rhombohedral TlCuF$_6$ (R-3, no. 148) by r²SCAN+U -> net magnetization 0.00 μB per atom